formula, symmetry, case, method, remark, ΔEf [eV per atom]
LiCsTeCl6, P312, -, r2SCAN+D3(BJ)-ATM+SOC, doubtful: it includes the strain energy of another functional's geometry, -1.43
CaIn3Bi2, C2/c, -, HSE06, doubtful: it includes the strain energy of another functional's geometry, -0.24
In4Au3Sb2, Immm, -, HSE06, doubtful: it includes the strain energy of another functional's geometry, -0.16
Mn2NbHf, Fm-3m, -, mBEEF, doubtful: it includes the strain energy of another functional's geometry, -0.06
NiRhV4Ta2, Pm, -, LAK, doubtful: it includes the strain energy of another functional's geometry, -0.16
Sc6PtSe2, P-62m, -, MS0, -, -1.01
Zr6GeSb2, P-62m, -, BEEF-vdW, doubtful: it includes the strain energy of another functional's geometry, -0.67
Pb4Ag, Ccce, -, PET-OMAD-S (machine-learned potential), -, 0.06
MnCaCl6, C2, "two-dimensional crystal, 1-layer slab", LDA, doubtful: it includes the strain energy of another functional's geometry, -1.61
Hf2ZrNi, Pnma, -, PBEsol, -, -0.23
Sr4S3, R-3m, -, LDA, doubtful: it includes the strain energy of another functional's geometry, -1.93
PbSnCs2Se6, P1, -, SCAN, doubtful: it includes the strain energy of another functional's geometry, -0.67